r2SCAN+rVV10 run on Al–Ge co-doped polar o-phase Hf0.5Zr0.5O2 (Pca2_1) with Al on 6.25% and Ge on 3.12% of cation sites, compensated by vacancies on 1.56% of O sites, 0 GPa, Zr15Hf14Al2GeO63 quasirandom supercell, single configuration, single domain, 1-axis on the long axis, 3-axis on the polarization vector as defined from cubic fluorite (remark: not checked against measurements) finished: piezoelectric coefficient e33 = -1.67 C/m2, piezoelectric coefficient e31 = -2.18 C/m2, piezoelectric coefficient e32 = -1.83 C/m2, piezoelectric coefficient e15 = -0.34 C/m2, piezoelectric coefficient e24 = 0.90 C/m2
ωB97M-V//ωB97X-D3(BJ) run on gas-phase dissociative ionization e⁻ + AlH(NMe3) → Al(NMe3) + H⁺ + 2 e⁻ (remark: not checked against measurements) finished: thermochemical onset at 0 K = 16.67 eV
PBEsol run on wurtzite AlN co-doped with Zn (8.33% of cation sites) and Hf (8.33% of cation sites), relaxed lattice parameters and positions (zero stress), one Al40Zn4Hf4N48 SQS, no configurational averaging (remark: the same calculation in r2SCAN+rVV10 missed its lab check) finished: piezoelectric coupling coefficient k_t^2 = 9.7 %
RPBE + transition-state theory with r2SCAN vibrations run on iridium monosilicide (Pnma), 0.2 atomic percent excess silicon (remark: the same calculation in r2SCAN missed its lab check on diffusion in compounds; the perfect crystal would probably distort at 0 K; a lower path may exist; the crystal distorts easily, so it may depend on the cell; may not be converged with the cell's size) finished: E_a of the formula-unit net-transport diffusivity (not tracer) at 300 °C, ∥ c = 2.87 eV, common logarithm of the c-axis net-transport diffusivity (not the tracer value) of whole formula units in cm²/s at 100 °C = -43.1, common logarithm of the c-axis net-transport diffusivity (not the tracer value) of whole formula units in cm²/s at 300 °C = -29.5, common logarithm of the c-axis net-transport diffusivity (not the tracer value) of whole formula units in cm²/s at 400 °C = -25.8
PBEsol + Boltzmann transport run on CsCl-type IrAl(110) with one adsorbed Al atom per cell, 101 Å² surface cell (remark: the same calculation in r2SCAN missed its lab check on pure metals; a wider cell would probably scatter more) finished: drift-momentum loss fraction 1 − p on electron scattering (specular = 0) = 0.302, current-direction-averaged slope of film resistivity versus inverse thickness per surface, thick-film limit = 12.33 μΩ cm nm, thickness-normalised excess resistivity Δρ·d for one surface of a thick film, current in the [001] direction = 7.76 μΩ cm nm, thickness-normalised excess resistivity Δρ·d for one surface of a thick film, current in the [1-10] direction = 16.75 μΩ cm nm, diffuse scattering cross section per defect = 7.0 Å², increase in ρt over the clean surface, normalized to 1 defect per nm² = 2.85 μΩ cm nm
PBE0-D3(BJ) run on gas-phase reaction SiCl3(OtBu) → SiCl3 + OtBu (remark: not checked against measurements) finished: bond dissociation energy at 298 K (as an enthalpy) = 466.1 kJ/mol, reaction entropy at 298 K and 1 bar = 187 J/(mol K)
ωB97M-V/SMD//B3LYP-D4 run on third intermediate in the aqueous cleavage of the Si-N bond of Si(NH2)2(OH)-NHSiH3 (a cluster model of silicon nitride) by F⁻ with NH4⁺, 3 further explicit waters, etchant at 1 mol/L, its parts already together, associative path; at this point: adduct finished: WBI(Si–N_leaving) = 0.74, IAO atomic charge at the Si centre = 1.77 e, IAO partial charge of the leaving nitrogen atom = -1.18 e, Wiberg bond index of the newly formed Si–F bond = 0.46
CCSD(T)//ωB97X-D3(BJ) run on the gas-phase dissociative ionization e⁻ + BrCN → CN⁺ + Br + 2 e⁻, parent molecule: cyanogen bromide finished: thermochemical onset at 0 K = 17.70 eV